First-principles data

When SrVO2 (C2/m) is calculated with hybrid DFT (HSE06), the magnetization M is 0.00 μB/atom.